Simulation summary

Task: estimate the HSE06+SOC result for holes in HgZnSe2 (P-4m2).
Answer: highest power factor over relaxation time (with a coefficient of at least 100 microvolt per K, 300 K) 5.8 ×10¹⁰ W/(m K² s) and highest power factor over relaxation time (with a coefficient of at least 100 microvolt per K, 600 K) 20 ×10¹⁰ W/(m K² s)

Q: What does HSE06+SOC give for negative charge carriers (e⁻) in K2NiF4-type Sr2HfO4?
A: The Seebeck coefficient at 300 K (doping 1e+18 per cm³) is -503 μV/K, the Seebeck coefficient at 300 K (doping 1e+19 per cm³) is -307 μV/K, the Seebeck coefficient at 300 K (doping 1e+20 per cm³) is -126 μV/K and the Seebeck coefficient at 300 K (doping 1e+21 per cm³) is -24 μV/K.

Task: estimate the r²SCAN result for Cu2MgSiSe2S2 (C2).
Answer: highest phonon frequency 513 cm-1, highest longitudinal phonon frequency at gamma 513 cm-1, mean phonon frequency 213 cm-1, Debye temperature of the mean phonon frequency 408 K, widest phonon gap 63 cm-1 and zero point energy 39.6 meV/atom

Q: What does r2SCAN+SOC give for positive charge carriers (holes) in rutile stannic oxide (P4_2/mnm, no. 136)?
A: The highest power factor over relaxation time (300 K) is 4.8 ×10¹⁰ W/(m K² s), the highest power factor over relaxation time (600 K) is 13 ×10¹⁰ W/(m K² s) and the highest power factor over relaxation time (900 K) is 26 ×10¹⁰ W/(m K² s).

Task: estimate the r²SCAN result for Ta4AlC3 (P6_3/mmc, no. 194).
Answer: thermal expansion at 300 K (a) 5.1 ppm/K, thermal expansion at 300 K (b) 5.1 ppm/K and thermal expansion at 300 K (c) 6.5 ppm/K
In experiments on Ta4AlC3 (P63/mmc), the linear thermal expansion coefficient is 8.2 10⁻⁶/K (413 MAX phase, polycrystal, dilatometry).

Task: estimate the r2SCAN+rVV10 and r2SCAN result for Cs2CuNbSe4 (Fddd, no. 70).
Answer: electron Frohlich coupling 4.36, electron polaron binding 60 meV and mean longitudinal polar phonon 13 meV

Task: estimate the r²SCAN result for half-Heusler ZrPtSn.
Answer: largest Pockels coefficient 0.19 pm/V, largest n3r 12.0 pm/V, largest n3r over the permittivity along the field 0.61 pm/V and refractive index 3.949

Q: What does r²SCAN give for PdSi3P2 (P1, no. 1)?
A: The static permittivity is 23.

Q: What does r2SCAN+rVV10 give for CaHPO3·H2O (P2_1/c, no. 14)?
A: The highest mode slope is -17.2 cm-1/GPa, the highest mode Gruneisen parameter is -0.24, the least Gruneisen parameter of modes from 50 cm-1 is -2.2 and the bulk modulus is 48 GPa.

Task: estimate the r2SCAN+U result for Ba3FeNb2O9 (C2/m, no. 12).
Answer: nearest neighbours (Nb–O) 1.92 Å, nearest neighbours (Fe–O) 2.13 Å and nearest neighbours (Ba–O) 2.88 Å

Q: What does r²SCAN give for Li2ZnBr4 (Pnma)?
A: The isochoric specific heat at 298 K is 0.419 J/(g K).

Task: estimate the r2SCAN and r2SCAN+rVV10 result for Al3AsSe3 (Cm).
Answer: highest polar longitudinal frequency 449 cm-1

Task: estimate the r²SCAN result for Ca3Al2As4 (Pnnm, no. 58) (at 300 K).
Answer: lattice thermal conductivity (a) 2.6 W/(m K), lattice thermal conductivity (b) 2.8 W/(m K) and lattice thermal conductivity (c) 7.2 W/(m K)

Task: estimate the r²SCAN result for TaSeO5 (P1, no. 1).
Answer: powder d 2.92 pm/V, largest d with pump and harmonic polarised alike 4.71 pm/V and Miller ratio 0.180 pm/V

Task: estimate the r2SCAN+rVV10 result for CrS6F2 (C2/m) (remark: has imaginary modes).
Answer: most imaginary phonon frequency -144 cm-1 and highest phonon frequency 484 cm-1

Q: What does r²SCAN give for NiPS (P2_13, no. 198)?
A: The rms displacement along one axis at 0 K (Ni) is 0.040 Å, the rms displacement along one axis at 0 K (P) is 0.046 Å and the rms displacement along one axis at 0 K (S) is 0.046 Å.

Task: estimate the r²SCAN result for α-magnesium sulphate (at 600 K).
Answer: median free path (heat carriers) 7.2 nm, median speed (heat carriers) 3.6 km/s and median lifetime (heat carriers) 2.0 ps

Task: estimate the r²SCAN result for NaSc(BH4)4 (Cmcm, no. 63) (remark: has imaginary modes; without LO-TO splitting).
Answer: top optical phonon 2593 cm⁻¹

Task: estimate the r2SCAN+SOC result for Sc2TeS2 (Immm, no. 71) (remark: The undoped crystal's own electrons and holes change the coefficient by 10 μV/K or more up to 10¹⁸ per cm³ at 900 K, and the second set's often at heavier doping and lower temperature too. Those values hang on the gap, and on giving electrons and holes the same relaxation time. r2SCAN usually makes a gap too narrow. HSE06 gives these bands a gap of 1.43 eV).
Answer: undoped Seebeck coefficient (a, 600 K) 691 μV/K, undoped Seebeck coefficient (a, 900 K) 473 μV/K, undoped Seebeck coefficient (b, 600 K) -277 μV/K, undoped Seebeck coefficient (b, 900 K) -352 μV/K, undoped Seebeck coefficient (c, 600 K) -127 μV/K and undoped Seebeck coefficient (c, 900 K) -94 μV/K

Q: What does r2SCAN+rVV10 give for BaZnTiSe4 (P4/nbm) (at 300 K)?
A: The frequency below which heat is carried (50%) is 33 cm-1 and the frequency below which heat is carried (90%) is 95 cm-1.

Task: estimate the r²SCAN result for shandite-type Co3InSnS2 (remark: may be too low, without LO-TO splitting).
Answer: highest phonon frequency 427 cm-1

Q: What does r²SCAN give for orthorhombic barium carbonate (Pnma, no. 62)?
A: The highest polar longitudinal frequency is 1532 cm-1.

Q: What does r2SCAN+SOC give for negative charge carriers (e⁻) in AgIn3Sb2Te2 (P-4m2, no. 115) (remark: The undoped crystal's own electrons and holes change the coefficient by 10 μV/K or more up to 10¹⁸ per cm³ at 600 K and up to 10¹⁹ at 900 K, and the second set's often at heavier doping and lower temperature too. Those values hang on the gap, and on giving electrons and holes the same relaxation time. r2SCAN usually makes a gap too narrow. HSE06 gives these bands a gap of 0.27 eV)?
A: The highest power factor over relaxation time (with a coefficient of at least 100 microvolt per K, 600 K) is 9.1 ×10¹⁰ W/(m K² s).

Q: What does r2SCAN+SOC give for positive charge carriers (holes) in InSbO4 (indium antimonate) (P2_1/c, no. 14)?
A: The Seebeck coefficient at 600 K (doping 1e+18 per cm³) is 673 μV/K, the Seebeck coefficient at 600 K (doping 1e+19 per cm³) is 476 μV/K, the Seebeck coefficient at 600 K (doping 1e+20 per cm³) is 282 μV/K and the Seebeck coefficient at 600 K (doping 1e+21 per cm³) is 123 μV/K.